Simulation summary

| crystal | system | theory | remark | harmonic wavenumber [cm^-1] |
|---|---|---|---|---|
| zircon (ZrSiO4) | hydrogen interstitial next to a vacancy on the oxygen sublattice, charge +1, Cs symmetry, local vibrational mode: the highest of 2, mainly a stretch of Si-H | PBEsol at r2SCAN's lattice | the H fills the vacancy; rough, as the stretch pulls hard on its neighbours | 1956 |
| H/Si(001)-(2×1) (fully covered apart from the reacting sites) | band of the wag of BH2 bonded to Ge and Si (mixed with the bend of SiH bonded to B and two Si; one mode per cell) at the reacting site after the step BH3(g) → BH2* + H* (at the two atoms of one dimer (bare Si and bare Ge)), 2.4 nm² cell | PBEsol | other bonds also changed, which the equation doesn't show; the product may have lower forms | 727 |